Within TASK, GaIn4P4Sb (Imm2) is found to have an average electron effective mass of 0.10 mₑ.

ZnMg4S4Te (I-4) was studied in r²SCAN, where its average electron effective mass equals 0.24 mₑ.

Within vdW-DF2, BaRaCaSO6 (F-43m) is found to have an average electron effective mass of 0.49 mₑ.

Within vdW-DF3-opt1, LiHgBiF6 (P3) is found to have an average electron effective mass of 1.68 mₑ.

Within GGA-PBEsol, BaMg2S3 (Immm) is found to have an average electron effective mass of 0.43 mₑ.

Within WC, SrCaAuSb (F-43m) (remark: doubtful) is found to have an average electron effective mass of 0.33 mₑ.

Within AK13, TeSeO6 (Pnn2) is found to have an average electron effective mass of 0.64 mₑ.

KAuCl2 (P63/mmc) was studied in r²SCAN, where its average electron effective mass equals 0.70 mₑ.

Cs2OsO2Cl4 (C2/m) was studied in r2SCAN+D3(BJ)-ATM (remark: doubtful), where its average electron effective mass equals 6.26 mₑ.

NbGaO4 (I-4) was studied in LDA+U (remark: doubtful), where its average electron effective mass equals 3.19 mₑ.

Within r²SCAN, ZnHgCdSe3 (Cm) is found to have an average electron effective mass of 0.06 mₑ.

Within r²SCAN, Ir4P4TeSe3 (R3) is found to have an average electron effective mass of 0.64 mₑ.

Within HSEsol, Sn2HgMgAs4 (I-4) is found to have an average electron effective mass of 0.03 mₑ.

Au3RbTe2 (P-3m1) was studied in DFT-LDA (remark: doubtful: it relaxed to a cell whose proportions differ from the given one's by over 8%), where its average electron effective mass equals 0.73 mₑ.

Within SCAN, Al4N3P (Cm) is found to have an average electron effective mass of 0.28 mₑ.

Within GGA-PBEsol, AgScS2 (P3m1) is found to have an average electron effective mass of 0.82 mₑ.